formula & system & functional & remark & result \\
\hline
α-cristobalite SiO$_2$(101) with a single-silanol surface concentration of 4.9 × 10¹⁴ cm⁻² & reaction O-InMe(dmp)* + NH3 → O-In(NH2)(dmp)* + CH4 (co-reactant's ligand exchange; following O-H* + InMe2(dmp) → O-InMe(dmp)* + CH4; the grafted In is bonded to one O of the surface; dmp = 3-dimethylaminopropyl), periodic cell with a 1.63 nm² cross section & r2SCAN+rVV10 & not checked against measurements & energy of adsorption of the unreacted species (exothermic taken as negative) -0.73 eV; ΔE from infinitely separated reactants to infinitely separated products for the best of the sites tested -0.66 eV \\
Ge(111) covered by 1 ML H (one per top Ge atom) & etch step (*Ge)GeCl3 + Cl(g) → *Ge• + GeCl4(g) (Cl• breaking the last Ge-Ge back bond; once the site has reacted with 2 HCl), lateral cell area of 1.25 nm² & r2SCAN+rVV10 & not checked against measurements; without the halogen atom's spin-orbit coupling & adsorption energy of the unreacted molecule (negative = exothermic) -0.37 eV \\
otherwise hydrogen-covered silicon (110) surface & reaction Si2H6(g) → SiH3* + SiH3* (dissociative adsorption) at two top atoms that face each other across a trough (bare Si and bare Si), 1.25 nm² slab cell & rev-vdW-DF2//r2SCAN+rVV10 & not checked against measurements & precursor-state adsorption energy before reaction (negative = bound) -0.29 eV; ΔE$_{rxn}$ from the separated reactants to the product -2.37 eV \\
β-Si$_3$N$_4$(0001) with NH$_2$ and NH coverages of 6.0 and 6.0 nm⁻² & etch step (*N)ZrF3 + HF(g) → *NH + ZrF4(g) (HF breaking the last Zr-N back bond; once the site has reacted with 2 HF; Zr in place of the reacting Si atom; the site also has a dative bond to *NH2), periodic slab with a lateral area of 1.50 nm² & r2SCAN+rVV10 & not checked against measurements & adsorption energy of the pre-reaction complex (negative if exothermic) -0.88 eV \\